Simulation summary

With hybrid DFT (HSE06), we obtain for CsCuNd₂Se₄ (C2/m) (remark: 4f levels left out) a calculated band gap of 0.5 eV.

With r2SCAN+rVV10, we obtain for SiTe₂Ti₂ (R3̄m) a ρ of 5.61 g/cm3, a formation energy ΔEcp relative to the most competing phases of 137 meV atom⁻¹, a cohesive energy (E_coh) of 4.62 eV/atom and a density of states at the Fermi level of 0.36 per eV per atom.

With DFT (r2SCAN), we obtain for Cd₅Pd₂ (Ibam) (slab: large) (remark: +1.03 eV and +1.15 eV on other faces) a difference in adsorption energy (H minus CO) at the r2SCAN level of 0.85 eV.

Calculations on Ag16Cd8RuSi7Se24S8 (Cm) with HSEsol yield an atomic volume of 24 Å³ per atom.

With DFT (r2SCAN), we obtain for HfNi3Cu2 (R3m) an elastic shear modulus of 87 GPa and an elastic modulus (E) of 226 GPa.

With DFT (r2SCAN), we obtain for Li₃Mg₄NaO₁₆Sb₄ (C2) an atomic volume of 12 Å³ per atom.

With DFT (r2SCAN), we obtain for Ba₄Ga₈Ge₁₅ (I4̄2m) a ρ of 5.90 g/cm3, a formation energy ΔEcp relative to the most competing phases of -40 meV atom⁻¹ and a cohesive energy (E_coh) of 3.70 eV/atom. In experiments on Ba4Ga8Ge15 (Pm-3n), the density is 5.8 g/cm³ (X-ray density from lattice parameters).

Calculations on Fe₂Pt (I4/mmm) with DFT (r2SCAN) yield an atomic volume of 13 Å³ per atom.

Calculations on C₄IrN₄Y (I4/m) with r2SCAN+rVV10 yield a bulk elastic modulus of 20 GPa.

With DFT (r2SCAN), we obtain for the (100) surface of Pb3Ir3O11 (Pn-3) an E_surf of 0.8 J/m2.

Calculations on LiAg3Te2 (P21/c) with DFT (r2SCAN) yield an atomic volume of 23 Å³ per atom.

With r2SCANh, we obtain for Bi₄O₂₈PdSn₇Y₄ (P1) a net magnetization of 0.0 μ_B/atom.